Simulation summary

scalar-relativistic r2SCAN predicts that an isolated system of one neutral molybdenum atom and one neutral osmium atom (lowest electronic state found, the interaction energy over the bare nuclei's repulsion) (remark: not checked against measurements) has a screening function at an interatomic distance of 0.35 Å of 0.0812, a screening function at an interatomic distance of 0.4 Å of 0.0636, a screening function at an interatomic distance of 0.45 Å of 0.0499, a screening function at an interatomic distance of 0.5 Å of 0.0391, a screening function at an interatomic distance of 0.6 Å of 0.0251 and a screening function at an interatomic distance of 0.7 Å of 0.0168.